DFT results

1. sigma-5 (310)[001] symmetric tilt grain boundary in fcc Cu with Ta impurity, most favorable segregation site, 1 solute per 0.81 nm²: r2SCAN meta-GGA d_min(Ta-Cu) at the Ta solute 2.66 Å, Bader charge of the tantalum solute 1.29 e, μ_Hirshfeld(Ta solute) 0.00 μ_B, site volume of the Ta solute from Voronoi tessellation 14.7 Å³